Calculated properties

| crystal | case | functional | remark | reaction energy of the ligand's uptake [eV] |
|---|---|---|---|---|
| β-ZrF$_{4}$(100) decorated with a single ZrF$_{4}$ unit | reaction Zr* + F* + SiH4(g) → ZrH* + SiH3F(g) at the added Zr atom (originally bonded to 6 F), in-plane supercell area: 1.54 nm2 | HSE06-D3(BJ)//r²SCAN+rVV10 | not checked against measurements | 1.03 |